{"compound": "ordered SrGe0.5Si0.5N2", "space_group": "I-4, tetragonal", "method": "r2SCAN+D3(BJ)", "remark": "doubtful", "electron effective mass m* [m0]": 1.35}
{"compound": "KScTe2", "space_group": "P-3m1, trigonal", "method": "PBEsol", "electron effective mass m* [m0]": 0.65}
{"compound": "ordered Sr0.5Ca0.5SnTe2", "space_group": "P2/m, monoclinic", "method": "PBEsol", "electron effective mass m* [m0]": 0.18}
{"compound": "YScAl2N4", "space_group": "P2/m", "method": "mBEEF", "electron effective mass m* [m0]": 0.39}
{"compound": "W3S5Se", "space_group": "P3m1, trigonal", "method": "HSE06+D3(BJ)", "remark": "doubtful", "electron effective mass m* [m0]": 0.48}
{"compound": "Zr2N2O", "space_group": "I4/mmm, tetragonal", "method": "LDA", "remark": "doubtful", "electron effective mass m* [m0]": 0.32}
{"compound": "Rb2AuAgSe2", "space_group": "C2/m, monoclinic", "method": "WC", "electron effective mass m* [m0]": 0.31}
{"compound": "ordered Ba0.5Ca0.5AgAs", "space_group": "P-3m1, trigonal", "method": "HSE06", "electron effective mass m* [m0]": 0.05}